DFT results

## SrZrO3 (Pnma)
G0W0+BSE results
index of refraction n at a wavelength of 589 nm accounting for electron-hole attraction: 2.141

## cesium beryllium bromide (CsBeBr3) (Cmc2_1)
G0W0+BSE results
index of refraction n at a wavelength of 589 nm accounting for electron-hole attraction: 1.715

## mercurous fluoride (I4/mmm)
HSE06+BSE results
index of refraction n at a wavelength of 589 nm accounting for electron-hole attraction: 2.566

## β-gallium nitride
HSE06+BSE results
index of refraction n at a wavelength of 589 nm accounting for electron-hole attraction: 2.456
experiment: refractive index 2.5 (zincblende, at 413 nm)

## barium zincate (Cmcm), (001) in-plane biaxial strain of -1.5%
HSE06+BSE results
index of refraction n at a wavelength of 589 nm accounting for electron-hole attraction: 2.119

## calcium thorium sulfide (Ca2ThS4) (Cmmm), uniaxial [001] strain of -4.5%, laterally clamped
HSE06+BSE results
index of refraction n at a wavelength of 589 nm accounting for electron-hole attraction: 2.480

## cubic CaSiO3 perovskite (Pm-3m)
HSE06+BSE results
index of refraction n at a wavelength of 589 nm accounting for electron-hole attraction: 1.966
experiment: CaSiO3 (wollastonite, P-1): refractive index 1.632 (at 589 nm, single listed value)

## yttrium bismuth oxide (YBiO3) (R-3)
HSE06+BSE results
index of refraction n at a wavelength of 589 nm accounting for electron-hole attraction: 2.373

## gallium oxide (P6_3/mmc)
HSE06+BSE results
index of refraction n at a wavelength of 589 nm accounting for electron-hole attraction: 1.978
experiment: Ga2O3 (C2/m): refractive index 1.93

## Li1 P1 Se4 Zn1 (I-4), in the LiZnPS4 lattice
HSE06+BSE results
index of refraction n at a wavelength of 589 nm accounting for electron-hole attraction: 2.847

## calcium magnesium telluride (CaMgTe2) (R-3m)
HSE06+BSE results
index of refraction n at a wavelength of 589 nm accounting for electron-hole attraction: 3.146

## AlN (F-43m), -0.5% uniaxial strain along [111]
HSE06+BSE results
index of refraction n at a wavelength of 589 nm accounting for electron-hole attraction: 2.261
experiment: unstrained AlN (wurtzite, P63mc): refractive index 2.1 (at 555 nm, 300 K)

## S3 Se1 Zn4 (Pmm2)
HSE06+BSE results
index of refraction n at a wavelength of 589 nm accounting for electron-hole attraction: 2.739

## GeSi5C6 (P31m)
G0W0+BSE results
index of refraction n at a wavelength of 589 nm accounting for electron-hole attraction: 2.671